First-principles data

According to r2SCAN, Si on In's site next to a vacancy of P in zinc-blende InP (F-43m) (charge 0, Cs symmetry, local vibrational mode: the 2nd highest of 6) has an isotope shift of the harmonic wavenumber (³⁰Si in place of ²⁸Si at the defect's Si) of -4.4 cm-1.